Cu2InAlS4 (I-4, no. 82) was studied in ensemble Monte Carlo (on r2SCAN's valleys corrected by HSE06), where its relative decrease in electron velocity between the peak-velocity field and twice that field at 600 K equals 24 %, its electron v_d,max (600 K) equals 1.095 10⁷ cm/s, its applied field at 600 K needed to bring electrons to 90% of their highest drift velocity equals 49 kV/cm, its Monte Carlo electron mobility along the field at 600 K equals 260 cm² V⁻¹ s⁻¹, its field of maximum electron drift velocity E_peak (T = 600 K) equals 71 kV/cm and its average electron energy at 100 kV/cm and 600 K equals 0.417 eV.
chalcopyrite MgSiAs2 (I-42d, no. 122) was studied in ensemble Monte Carlo (on r2SCAN's valleys corrected by HSE06), where its relative decrease in electron velocity between the peak-velocity field and twice that field at 600 K equals 13 %, its electron v_d,max (600 K) equals 0.684 10⁷ cm/s, its applied field at 600 K needed to bring electrons to 90% of their highest drift velocity equals 43 kV/cm, its Monte Carlo electron mobility along the field at 600 K equals 190 cm² V⁻¹ s⁻¹, its average electron energy at 100 kV/cm and 600 K equals 0.323 eV and its 600 K electron v_avg from x = 0 to 50 nm under an applied field of 100 kV/cm equals 0.94 10⁷ cm/s.